DFT-r2SCAN predicts that a suspended (100)-oriented film, 0.72 nm in thickness, of NiAl (space group Pm-3m) (5 atomic layers, both faces Al-terminated, 300 K, current along [010]) (remark: not checked against measurements; magnetic here, unlike the bulk, perhaps spuriously; another spin state competes) has a share of the ballistic conductance in the majority spin channel of 61 %.